First-principles data

scandium titanium germanide (ScTiGe4) (space group Amm2, #38), (110)-oriented surface
functional: r2SCAN+rVV10
surface energy: 1.43 J m-2

cubic titanium trialuminide, (111)-oriented surface
functional: r2SCAN meta-GGA
surface energy: 1.07 J m-2

hafnium zirconium oxide (HfZr2O) (space group C2/c, #15), (010)-oriented surface
functional: r2SCAN meta-GGA
surface energy: 1.97 J m-2

barium yttrium sulfide (BaY2S4) (space group Pnma, #62), (100)-oriented surface
functional: r2SCAN+rVV10
surface energy: 0.79 J m-2